First-principles data

crystal	space group	case	functional	remark	result
Zn3Cd4SeTe6	R3m	V(Te)⁰ (site 4 of 6), supercell size: 42 atoms	HSE	-	theoretical max. energy gap near EF 1.259 eV; theoretical highest occupied to lowest unoccupied eigenvalue gap 1.259 eV
monoclinic zinc molybdate	-	Sn(Mo), 1/4 substitution	r²SCAN+rVV10	-	substitution energy E_sub 5.83 eV
Zn3BeSeTe3	Cm	(010) surface, 4.1 Å thick film	vdW-DF3-opt1	-	theoretical direct band gap 2.810 eV
Ag3RuCa2O6	C2/m	Cd(Ag) (3-fold site), 1/9 substitution	GAM	not the ground state; doubtful: it includes the strain energy of another functional's geometry	substitution energy E_sub -0.58 eV
ZnAuPdSc	F-43m	(110) surface, 13.5 Å thick film	HSE	doubtful: it includes the strain energy of another functional's geometry	surface energy per unit area 1.17 J/m^2
tetragonal barium peroxide	I4/mmm	-	HSE	-	theoretical max. energy gap near EF 3.816 eV; theoretical highest occupied to lowest unoccupied eigenvalue gap 3.816 eV
MnBa3N3	P63/m	(0001) surface, 5.4 Å thick film	r²SCAN+rVV10	doubtful: it includes the strain energy of another functional's geometry	surface energy per unit area 0.61 J/m^2
FrCsAu6Se4	C2/m	-	PET-MAD-S 1.6 (machine-learned potential)	-	Voigt–Reuss–Hill shear modulus 5.92 GPa; E_VRH 15.36 GPa; highest zone-center phonon frequency of the computed cell 235.3 cm⁻¹; ΔH_mix relative to FrAu3Se2 (P-3m1) and CsAu3Se2 (P-3m1) -0.216 meV/atom; Voigt-Reuss-Hill Poisson ratio ν_VRH 0.298; longitudinal acoustic velocity (polycrystalline average) 1.582 km s⁻¹
orthorhombic KCNS	-	(010) surface, 16.4 Å thick film	DFT-LDA	-	E_vac − E_VBM 6.16 eV
AlTiBrCl5	P1	-	r²SCAN	-	max. atomic spin moment ms 0.878 μB; D(E) averaged from about 0.4 eV below to about 0.4 eV above EF 0.342 states/eV per atom; near-EF spin polarization 99.99 %
Hf2ZrCoCu2Al3	Amm2	(110) surface, 5.6 Å film	r²SCAN	-	workfunction 3.88 eV
Sc4Sn3	I-43d	neutral Sc interstitial, 28-atom cell, Sn-rich	r²SCAN	-	energy of formation 4.05 eV
Zn3Au4Sc	P4/mmm	V(Au)⁰, 32-atom supercell, elemental reference states	GGA-PBEsol	-	energy of formation 0.89 eV
GaRhZrMg	F-43m	-	rSCAN	-	real part of the complex refractive index at 193 nm 1.337; extinction coefficient at 193 nm 2.083
InTlCu2S4	I-4	Sn(Tl), 1/4 substitution	HSE	-	theoretical max. energy gap near EF 0.347 eV; theoretical highest occupied to lowest unoccupied eigenvalue gap 0.000 eV
Cu9Ag	C2/m	(100) surface, 4.0 Å thick film	r²SCAN	-	mean NN distance 2.448 Å; film thickness measured between the outermost atomic centers 3.045 Å; shortest interatomic distance d_min 2.407 Å